MgSn(BO3)2 (space group R-3), at 300 K | r²SCAN | frequency ω at which the normalized cumulative κ_L of 100 nm grains reaches 50% 122 1/cm | frequency ω at which the normalized cumulative κ_L of 100 nm grains reaches 90% 297 1/cm
rhombohedral F₁₂Hf₃K₂O (space group R3̄m), T/K = 300 | r²SCAN | frequency ω at which the normalized cumulative κ_L of 100 nm grains reaches 50% 55 1/cm | frequency ω at which the normalized cumulative κ_L of 100 nm grains reaches 90% 162 1/cm
tetragonal Ge₂P₂Sr (space group P4₂mc), T/K = 600 | r²SCAN | frequency ω at which the normalized cumulative κ_L of 100 nm grains reaches 50% 41 1/cm | frequency ω at which the normalized cumulative κ_L of 100 nm grains reaches 90% 138 1/cm
rhombohedral AlBiO₃ (space group R3̄), T/K = 600 | r2SCAN+rVV10 | frequency ω at which the normalized cumulative κ_L of 100 nm grains reaches 50% 64 1/cm | frequency ω at which the normalized cumulative κ_L of 100 nm grains reaches 90% 337 1/cm
triclinic AuF₅Mg (space group P1̄), T/K = 300 | r²SCAN | frequency ω at which the normalized cumulative κ_L of 100 nm grains reaches 50% 65 1/cm | frequency ω at which the normalized cumulative κ_L of 100 nm grains reaches 90% 346 1/cm
HfNCl (space group R-3m), at 600 K | r2SCAN+rVV10 | frequency ω at which the normalized cumulative κ_L of 100 nm grains reaches 50% 94 1/cm | frequency ω at which the normalized cumulative κ_L of 100 nm grains reaches 90% 203 1/cm
Al₃Fe₂O₁₂Y₃ garnet, T/K = 600 | r2SCAN+U | frequency ω at which the normalized cumulative κ_L of 100 nm grains reaches 50% 66 1/cm | frequency ω at which the normalized cumulative κ_L of 100 nm grains reaches 90% 229 1/cm
rhombohedral HgO₂Sr (space group R3̄m), T/K = 600 | r²SCAN | frequency ω at which the normalized cumulative κ_L of 100 nm grains reaches 50% 50 1/cm | frequency ω at which the normalized cumulative κ_L of 100 nm grains reaches 90% 141 1/cm